{"formula": "Sn3Ge2SiN8", "sg": "Pm", "case": "Sn_i×, 28-atom supercell", "xc": "PBEsol", "largest host-atom relaxation distance [Å]": 0.567}
{"formula": "C14 Mg2Y", "sg": "P63/mmc", "case": "Y_Mg× (site 1 of 2), 36-atom supercell", "xc": "r2SCAN", "largest host-atom relaxation distance [Å]": 0.090}
{"formula": "rock-salt lithium fluoride", "case": "Li_i×, 54-atom supercell", "xc": "PBE", "largest host-atom relaxation distance [Å]": 0.405}
{"formula": "KBiS2", "sg": "R-3m", "case": "neutral Cu interstitial, 28-atom cell", "xc": "r2SCAN", "largest host-atom relaxation distance [Å]": 0.239}
{"formula": "Li4AgF5", "sg": "C2/m", "case": "Li_i×, 30-atom supercell", "xc": "PBEsol", "largest host-atom relaxation distance [Å]": 0.714}
{"formula": "Na3SbO3", "sg": "I-43m", "case": "V_O×, 28-atom supercell", "xc": "PBEsol", "largest host-atom relaxation distance [Å]": 0.230}
{"formula": "Ta4Co2N", "sg": "Fd-3m", "case": "B_i×, 28-atom supercell", "xc": "PBE", "largest host-atom relaxation distance [Å]": 0.098}
{"formula": "SrTiO2Se", "sg": "P4mm", "case": "V_Se×, 30-atom supercell", "xc": "PBEsol", "largest host-atom relaxation distance [Å]": 0.123}